Simulation summary

Q: What does DFT (r2SCAN) give for orthorhombic Zn₃PtMg in Cmcm, #63?
A: The Pt-5d N(E_F) per eV per Pt atom is 0.16 and the Zn-3d N(E_F) per eV per Zn atom is 0.007.